| formula | space group | functional | result |
|---|---|---|---|
| AgNaF$_3$ | Pm$\bar{3}$m | r2SCAN+rVV10 | near-Fermi-level density of states (DOS, window half-width ≈ 0.4 eV) 0.260 states/eV per atom |
| Ni$_2$Co$_9$Fe | P3m1 | PBEsol+SOC | near-Fermi-level density of states (DOS, window half-width ≈ 0.4 eV) 1.034 states/eV per atom; highest spin moment of any atom 2.256 μB; maximum on-site orbital magnetic moment (absolute value) 0.074 μB |
| NbMoS$_4$ | Pmmn | r²SCAN | near-Fermi-level density of states (DOS, window half-width ≈ 0.4 eV) 0.482 states/eV per atom |
| In$_8$Cu$_2$AuAg | I4/mmm | AM05 | near-Fermi-level density of states (DOS, window half-width ≈ 0.4 eV) 0.353 states/eV per atom |
| Al$_6$NbTi | Cmme | vdW-DF-cx | near-Fermi-level density of states (DOS, window half-width ≈ 0.4 eV) 0.312 states/eV per atom |
| ordered Mg$_6$AgAl$_{0.5}$Ga$_{0.5}$ | Cmmm | LDA | near-Fermi-level density of states (DOS, window half-width ≈ 0.4 eV) 0.377 states/eV per atom |
| Al$_3$Co$_6$MoTi$_2$ | P4/mmm | mBEEF | near-Fermi-level density of states (DOS, window half-width ≈ 0.4 eV) 0.446 states/eV per atom; spin polarization P close to the Fermi level 27.42 %; highest spin moment of any atom 1.331 μB |
| AgGdMg$_2$ | I4/mmm | PBEsol+SOC | near-Fermi-level density of states (DOS, window half-width ≈ 0.4 eV) 1.164 states/eV per atom; highest spin moment of any atom 6.867 μB; maximum on-site orbital magnetic moment (absolute value) 0.100 μB |